Calculated properties

Calculations on a N_{C}⁰ center (site 2 of 2) in C4 N1 Nb5 (space group No. 166) (40-atom cell, from the pure elements) with r2SCAN+rVV10 yield a formation energy E_f of -1.18 eV.
Calculations on a neutral Sn vacancy in Hf2SnSb3 (space group P-4m2) (24-atom cell, from the pure elements) with r2SCAN-L (remark: doubtful: it includes the strain energy of another functional's geometry) yield a formation energy E_f of -0.41 eV.
With rSCAN, we obtain for a neutral Se-on-Sn antisite (next to 5 S and 1 Se) in a sheet of Sn3S4Se2 (27-atom cell, from the pure elements) (remark: doubtful: it includes the strain energy of another functional's geometry) a formation energy E_f of 2.55 eV.
Calculations on a Ti_{Pd}⁰ center (site 3 of 5) in Pd14 Ti1 Zr1 (space group No. 123) (32-atom cell, from the pure elements) with DFT-PBEsol yield a formation energy E_f of -2.36 eV.